{"compound": "GdSH", "space_group": "P4/nmm", "method": "HSE06+SOC", "net spin moment [μ_B/atom]": 2.3}
{"compound": "HfTi3CN3", "space_group": "P4/mmm", "method": "GGA-PBEsol", "calculated bandgap energy [eV]": 0.0}